Calculated properties

Q: What does r2SCAN give for a neutral Ti-on-Ir antisite defect (TiIr) in Ti₃Ir₂Ge₃ (titanium iridium germanide) (P6̄2m, No. 189) (supercell of 24 atoms)?
A: The average outward movement of the atoms coordinating the defect site is 0.015 angstrom and the greatest distance moved by any host atom is 0.029 angstrom.

Task: estimate the r2SCAN result for a neutral As vacancy (site 1 of 7) in In4GaAl2As7 (Cm) (42-atom cell).
Answer: average outward movement of the atoms coordinating the defect site -0.159 angstrom and greatest distance moved by any host atom 0.932 angstrom

Task: estimate the PBEsol result for a neutral Li-on-U antisite defect (LiU) in Li₂UN₂ (lithium uranium nitride) (P3̄m1, No. 164) (supercell of 30 atoms).
Answer: average outward movement of the atoms coordinating the defect site 0.150 angstrom and greatest distance moved by any host atom 0.240 angstrom

Task: estimate the r2SCAN result for a neutral vacancy on the Sn sublattice (VSn) in Tl₂Sn₂S₃ (thallium tin sulfide) (C2/c, No. 15) (supercell of 28 atoms).
Answer: average outward movement of the atoms coordinating the defect site 0.452 angstrom and greatest distance moved by any host atom 1.303 angstrom

Q: What does HSE06 give for a neutral vacancy on the O sublattice (VO) (site 1 of 5) in LaBSiO₅ stillwellite (P3₁, No. 144) (supercell of 24 atoms)?
A: The average outward movement of the atoms coordinating the defect site is -0.214 angstrom and the greatest distance moved by any host atom is 0.267 angstrom.

Task: estimate the r2SCAN result for a neutral Mg vacancy (site 3 of 5) in Mg14InSn (P4/mmm) (32-atom cell).
Answer: average outward movement of the atoms coordinating the defect site -0.035 angstrom and greatest distance moved by any host atom 0.074 angstrom

Q: What does r2SCAN give for a neutral Sc vacancy in Mg2ScAu4Al (R-3m) (32-atom cell)?
A: The average outward movement of the atoms coordinating the defect site is -0.011 angstrom and the greatest distance moved by any host atom is 0.137 angstrom.

Q: What does r2SCAN give for a neutral Se vacancy (site 2 of 2) in Cd2SSe (P-1) (36-atom cell)?
A: The average outward movement of the atoms coordinating the defect site is 0.122 angstrom and the greatest distance moved by any host atom is 0.148 angstrom.

Q: What does r2SCAN give for a neutral Au-on-La antisite defect (AuLa) in BaLaAuTe₃ (barium lanthanum gold telluride) (Cmcm, No. 63) (supercell of 36 atoms)?
A: The average outward movement of the atoms coordinating the defect site is -0.170 angstrom and the greatest distance moved by any host atom is 0.475 angstrom.

Q: What does r2SCAN give for a neutral Zn vacancy (site 1 of 5) in CdHgZn5Te7 (R3m) (42-atom cell)?
A: The average outward movement of the atoms coordinating the defect site is -0.103 angstrom and the greatest distance moved by any host atom is 0.148 angstrom.

Q: What does r2SCAN give for a neutral Ta vacancy (site 1 of 2) in Ta3W2N5 (P-6m2) (40-atom cell)?
A: The average outward movement of the atoms coordinating the defect site is 0.070 angstrom and the greatest distance moved by any host atom is 0.118 angstrom.

Q: What does r2SCAN give for a neutral vacancy on the Cu sublattice (VCu) in Mg-Rh-Cu compound MgRhCu₂ (P4/mmm, No. 123) (supercell of 32 atoms)?
A: The average outward movement of the atoms coordinating the defect site is -0.015 angstrom and the greatest distance moved by any host atom is 0.125 angstrom.

Q: What does PBEsol give for a neutral vacancy on the Se sublattice (VSe) (site 1 of 3) in Zn₇Se₆Te (Imm2, No. 44) (supercell of 28 atoms)?
A: The average outward movement of the atoms coordinating the defect site is -0.210 angstrom and the greatest distance moved by any host atom is 0.758 angstrom.

Q: What does r2SCAN give for a neutral Hf vacancy (site 3 of 4) in Hf3TiC2N2 (C2/m) (48-atom cell)?
A: The average outward movement of the atoms coordinating the defect site is 0.135 angstrom and the greatest distance moved by any host atom is 0.157 angstrom.

Q: What does r2SCAN give for a neutral vacancy on the Sb sublattice (VSb) (site 5 of 6) in In₂GaAl₃Sb₆ (indium gallium aluminum antimonide) (Pm, No. 6) (supercell of 24 atoms)?
A: The average outward movement of the atoms coordinating the defect site is -0.131 angstrom and the greatest distance moved by any host atom is 0.644 angstrom.

Q: What does HSE06 give for a neutral vacancy on the F sublattice (VF) (site 1 of 4) in InNH₅OF₄ (P1̄, No. 2) (supercell of 24 atoms) (remark: doubtful: the result may have an error that comes from the set-up or the analysis)?
A: The average outward movement of the atoms coordinating the defect site is 0.198 angstrom.

Task: estimate the r2SCAN result for a neutral vacancy on the Co sublattice (VCo) in Nb₄CoAs (niobium cobalt arsenide) (P4/mcc, No. 124) (supercell of 24 atoms).
Answer: average outward movement of the atoms coordinating the defect site -0.048 angstrom and greatest distance moved by any host atom 0.091 angstrom

Q: What does r2SCAN give for a neutral Ag-on-Cu antisite defect (AgCu) (next to 6 Ag and 5 Cu) in Ag-Cu compound Ag₃Cu₄ (P1, No. 1) (supercell of 35 atoms)?
A: The average outward movement of the atoms coordinating the defect site is 0.061 angstrom and the greatest distance moved by any host atom is 0.101 angstrom.

Task: estimate the r2SCAN result for a neutral Ta-on-Nb antisite defect (TaNb) (site 2 of 4) in Hf-Ta-Nb compound HfTaNb₆ (Amm2, No. 38) (supercell of 32 atoms).
Answer: average outward movement of the atoms coordinating the defect site 0.012 angstrom and greatest distance moved by any host atom 0.027 angstrom

Q: What does PBEsol give for a neutral vacancy on the O sublattice (VO) in ruthenium oxide (RuO₂) (P4₂/mnm, No. 136) (supercell of 24 atoms)?
A: The average outward movement of the atoms coordinating the defect site is -0.013 angstrom and the greatest distance moved by any host atom is 0.039 angstrom.

Task: estimate the r2SCAN result for a neutral Rh-on-Ti antisite defect (RhTi) (next to 4 Pd, 1 Rh and 9 Ti) in Ti-Rh-Pd compound Ti₄RhPd (P4/mmm, No. 123) (supercell of 54 atoms).
Answer: average outward movement of the atoms coordinating the defect site 0.005 angstrom and greatest distance moved by any host atom 0.054 angstrom

Q: What does r2SCAN give for a neutral Ta-on-Cu antisite in Ta3Cu (Pm-3n) (32-atom cell)?
A: The average outward movement of the atoms coordinating the defect site is 0.032 angstrom and the greatest distance moved by any host atom is 0.033 angstrom.

Task: estimate the r2SCAN result for a neutral Ru-on-Pt antisite defect (RuPt) in Ru-Pt compound Ru₅Pt (P6̄2m, No. 189) (supercell of 36 atoms).
Answer: average outward movement of the atoms coordinating the defect site -0.030 angstrom and greatest distance moved by any host atom 0.031 angstrom

Task: estimate the r2SCAN+rVV10 result for a neutral Pd-on-Te antisite defect (PdTe) (next to 3 Pd) in ZrPdTe₄ (zirconium palladium telluride) (P3̄m1, No. 164) (supercell of 24 atoms).
Answer: average outward movement of the atoms coordinating the defect site -0.015 angstrom and greatest distance moved by any host atom 0.102 angstrom

Task: estimate the r2SCAN result for a neutral Te vacancy (site 1 of 2) in Ge4SSeTe2 (R3m) (32-atom cell).
Answer: average outward movement of the atoms coordinating the defect site -0.215 angstrom and greatest distance moved by any host atom 0.570 angstrom

Q: What does r2SCAN give for a neutral vacancy on the Ge sublattice (VGe) (site 2 of 7) in SnGe₇Si₄ (Pm, No. 6) (supercell of 24 atoms) (remark: doubtful: a label or description may not fit the structure that was computed)?
A: The average outward movement of the atoms coordinating the defect site is -0.585 angstrom and the greatest distance moved by any host atom is 1.987 angstrom.

Q: What does r2SCAN give for a neutral vacancy on the Al sublattice (VAl) (site 4 of 4) in ordered Sc₀.₅Al₀.₅N (Pm, No. 6) (supercell of 32 atoms)?
A: The average outward movement of the atoms coordinating the defect site is 0.416 angstrom and the greatest distance moved by any host atom is 0.781 angstrom.

Q: What does HSE06 give for a neutral As-on-Ga antisite defect (AsGa) (site 4 of 4) in InGa₄P₄As (R3m, No. 160) (supercell of 30 atoms)?
A: The average outward movement of the atoms coordinating the defect site is 0.126 angstrom and the greatest distance moved by any host atom is 0.146 angstrom.

Task: estimate the r2SCAN result for a neutral Hf vacancy in HfFe5 (F-43m) (24-atom cell).
Answer: average outward movement of the atoms coordinating the defect site 0.004 angstrom and greatest distance moved by any host atom 0.078 angstrom

Q: What does r2SCAN give for a neutral vacancy on the Nb sublattice (VNb) in Ti₂TaNbC₄ (titanium tantalum niobium carbide) (Pmmm, No. 47) (supercell of 32 atoms)?
A: The average outward movement of the atoms coordinating the defect site is 0.045 angstrom and the greatest distance moved by any host atom is 0.067 angstrom.

Q: What does r2SCAN give for a neutral Sn-on-Ag antisite defect (SnAg) in Mg-Ag-Sn compound MgAgSn (F4̄3m, No. 216) (supercell of 24 atoms)?
A: The average outward movement of the atoms coordinating the defect site is 0.173 angstrom and the greatest distance moved by any host atom is 0.228 angstrom.

Task: estimate the r2SCAN result for a neutral vacancy on the In sublattice (VIn) (site 1 of 3) in Ca-Co-In compound Ca₂CoIn₈ (P4/mmm, No. 123) (supercell of 33 atoms).
Answer: average outward movement of the atoms coordinating the defect site -0.048 angstrom and greatest distance moved by any host atom 0.173 angstrom